Calculated properties

We ran r²SCAN+rVV10 on the (100) surface of RuB2 (space group Pmmn) (4.3 Å film) and found that its work function is 4.96 eV.